Simulation summary

With optB86b-vdW on r2SCAN geometries, we obtain for Bi solute in Ru2Al3 (I4/mmm, tetragonal) (chemical potentials bounded by the elemental phases or spontaneous vacancy formation, competing compounds not considered) (remark: the same calculation in r2SCAN missed its lab check; this route is in doubt) an equilibrium Ea for Ru-vacancy-assisted diffusion from the ground-state site, Ru-rich of 7.55 eV, an equilibrium activation energy Q for diffusion via Al vacancies in the Ru-rich limit, measured from its lowest-energy site of 2.78 eV, an equilibrium activation energy Q for diffusion via Ru vacancies in the Al-rich limit, measured from its lowest-energy site of 3.42 eV and an equilibrium Ea for Al-vacancy-assisted diffusion from the ground-state site, Al-rich of 4.22 eV. Calculations on La solute in RuAl (Pm-3m, cubic) (chemical potentials bounded by the elemental phases or spontaneous vacancy formation, competing compounds not considered) with PBEsol on r2SCAN geometries (remark: the same calculation in r2SCAN missed its lab check; this route is in doubt) yield an equilibrium Ea for Ru-vacancy-assisted diffusion from the ground-state site, Ru-rich of 5.26 eV, an equilibrium activation energy Q for diffusion via Al vacancies in the Ru-rich limit, measured from its lowest-energy site of 5.38 eV, an equilibrium activation energy Q for diffusion via Ru vacancies in the Al-rich limit, measured from its lowest-energy site of 2.49 eV and an equilibrium Ea for Al-vacancy-assisted diffusion from the ground-state site, Al-rich of 7.62 eV. Calculations on Zn solute in RuSi (Pm-3m, cubic) (chemical potentials bounded by the elemental phases or spontaneous vacancy formation, competing compounds not considered) with DFT-r2SCAN (remark: this method missed its lab check; this route is in doubt) yield an equilibrium Ea for Ru-vacancy-assisted diffusion from the ground-state site, Ru-rich of 7.17 eV and an equilibrium activation energy Q for diffusion via Ru vacancies in the Si-rich limit, measured from its lowest-energy site of 6.36 eV. With DFT-r2SCAN, we obtain for Pd solute in RuTi (Pm-3m, cubic) (chemical potentials bounded by the elemental phases or spontaneous vacancy formation, competing compounds not considered) (remark: this method missed its lab check; this route is in doubt) an equilibrium Ea for Ru-vacancy-assisted diffusion from the ground-state site, Ru-rich of 7.07 eV and an equilibrium activation energy Q for diffusion via Ru vacancies in the Ti-rich limit, measured from its lowest-energy site of 5.14 eV.